Calculated properties

Within transition-state theory on rev-vdW-DF2//r2SCAN+rVV10, the reaction pyrrole → NC4H4* + H* (by N-H scission, opening one of the surface's Si-O bonds) on amorphous SiO2 with 4.1 OH per 100 Å² of surface (10 Pa gas pressure, 1.45 nm² cell) (remark: this method missed its lab check on sticking probabilities; one patch of a glass that a learned potential made; the adsorbed and transition states count from slightly different forms of the surface; the slab has a lower form; with estimated vibrations) is found to have a base-10 logarithm of the unimolecular rate constant from the adsorbed state in s⁻¹ at 250 °C of -7.8.